Calculated properties

PaI$_{2}$Br [Imm2] was studied in r2SCAN+rVV10, where its ΔE to next VB (same spin) equals 0.26 eV. Within r2SCAN+U, Sr$_{3}$CoNbO$_{7}$ [Aea2] is found to have a ΔE to next VB (same spin) of 0.68 eV. Within r2SCAN meta-GGA, AgMgZnF$_{6}$ [C2/c] is found to have a ΔE to next VB (same spin) of 0.05 eV. Sr$_{2}$Fe(CO$_{3}$)F$_{5}$ [P2$_{1}$/c] was studied in r2SCAN+U, where its ΔE to next VB (same spin) equals 0.00 eV. Within r2SCAN+rVV10, CsLiNpBr$_{6}$ [P-31c] is found to have a ΔE to next VB (same spin) of 0.00 eV. Within r2SCAN+U, Li$_{3}$FeO$_{4}$ [P2/c] is found to have a ΔE to next VB (same spin) of 0.08 eV. K$_{2}$Hg$_{2}$IrO$_{6}$ [C2/m] was studied in r2SCAN meta-GGA, where its ΔE to next VB (same spin) equals 0.00 eV. Within r2SCAN+rVV10, RbMnCrSe3 [P21/m] is found to have a ΔE to next VB (same spin) of 0.13 eV. Rb2PbUTe4 [P2/m] was studied in r2SCAN+rVV10, where its ΔE to next VB (same spin) equals 0.29 eV. Ag2Sc2USe6 [C2/m] was studied in r2SCAN+rVV10, where its ΔE to next VB (same spin) equals 0.03 eV. Ti$_{2}$TaO$_{6}$ [C2/m] was studied in r2SCAN+U, where its ΔE to next VB (same spin) equals 2.41 eV. Within r2SCAN+U, NiPaIrO$_{6}$ [P4$_{2}$nm] is found to have a ΔE to next VB (same spin) of 0.00 eV.